Within GFN1-xTB (tight binding), 2H-niobium(IV) sulfide [#194] (+6.75% shear deformation between [1-100] and [0001]) is found to have a mean density of states in a window of roughly ±0.2 eV centred on EF of 1.067 states/eV per atom, an E_strained − E_unstrained of -15.29 meV atom⁻¹ and a shear stress component of -0.927 GPa. Fe2GaB2 [#65] was studied in LDA, where its magnetic moment per atom equals 0.5 μ_B/atom. CaMgO2 [Pmmn] (+2.4% biaxial strain in the (001) plane) was studied in HSE06+BSE, where its refractive index at 589 nm including excitonic effects equals 1.964. Within PBEsol, cubic antiperovskite Ni3CuN is found to have a mean atomic volume of 10 A^3/atom.